DFT results

compound & system & method & remark & work-function-corrected Nb 3d5/2 binding energy shift vs. Nb with 5 bonded Cl neighbours in NbCl$_5$ vapour (Φ of the adsorbate-free surface added) [eV] \\
\hline
Ir(111), with a quarter layer of O in fcc hollows (2×2) & Nb atom (bonded to 5 Cl, and to O of the surface) of intact adsorbed NbCl5, coverage 0.98 per nm² & RPBE ΔSCF on r2SCAN+rVV10 geometries & not checked against measurements; partly dissociated, with a bond stretched by over 18%; at best metastable, as a reacted form is lower; a bond of the surface opens; less sure for a transition metal in a compound & -3.55 \\